Simulation summary

Compound & Space group & Case & Theory & Result \\
\hline
Al$_2$SeS(100) slab & Pmn2$_1$ & 3.7 Å thick film & DFT-LDA & VBM depth below vacuum 5.81 eV \\
4H-germanium(0001) slab & P6$_3$/mmc & H-passivated thin film, t = 13.2 Å & r²SCAN & VBM depth below vacuum 4.49 eV \\
distrontium cuprate (Sr$_2$CuO$_3$) & Immm & (010) surface plane, 6.0 Å thick film & GGA-PBE & D(E) averaged from about 0.2 eV below to about 0.2 eV above E$_F$ 0.374 states/eV per atom \\
Mg$_4$Sb$_2$O(001) slab & I4/mmm & 7.2 Å thick film & GGA-PBEsol & specific surface energy 0.55 J m-2 \\
Ga$_3$AlAsP$_3$ & R3m & neutral vacancy on the Ga sublattice, 32-site supercell, all Δμ = 0 relative to the elemental phases & PET-OMat-S (machine-learned potential) & E$_f$ 4.05 eV \\
Hg$_2$SSe & P3m1 & - & GGA-PBEsol & cell volume per atom 27.3 Å3/atom \\
MoTiLi$_2$O$_6$ & R3 & - & PET-MAD-S 1.6+D3(BJ) (machine-learned potential) & second-order elastic constant C$_{44}$ 44.90 GPa \\
BeZrSi & Cmcm & biaxially strained by +0.75% in the ordered crystal's own (10$\bar{1}$0) plane & DFT-LDA & calculated HOMO-LUMO gap 0.000 eV \\
W$_2$S$_3$Se & P$\bar{6}$m2 & Cl incorporated on the S sublattice (site 3 of 3), site fraction 1/18 & PBE+D3(BJ) & ΔE$_{sub}$ 1.64 eV \\
AlIn$_6$ & C2/m & neutral H in an interstitial position, 35-atom supercell, Al-rich conditions & PET-OMAD-S (machine-learned potential) & E$_f$ 0.90 eV \\
CuAu-ordered AlGaN$_2$ & - & neutral H in an interstitial position, 32-site supercell & GGA-PBEsol & max. displacement of host atoms 0.279 Å \\
FeLiI$_4$ & C2/m & - & vdW-DF2 & D(E) averaged from about 0.2 eV below to about 0.2 eV above E$_F$ 0.834 states/eV per atom; near-E$_F$ spin polarization -10.22 %; maximum site-projected spin moment 3.507 μ_B \\
2H-aluminum nitride(10$\bar{1}$0) slab & - & 8.1 Å thick film & PET-MAD-S 1.6 (machine-learned potential) & specific surface energy 2.35 J m-2 \\
TaTiSi$_4$(110) slab & F222 & 4.1 Å thick film & GGA-PBEsol & specific surface energy 2.20 J m-2 \\
W$_3$Nb & Cmmm & - & revPBE & D(E) averaged from about 0.2 eV below to about 0.2 eV above E$_F$ 0.406 states/eV per atom \\
SnGeSeTe & R3m & (11-20) surface, 6.3 Å film & HSE06@PBE & calculated band gap 0.70 eV \\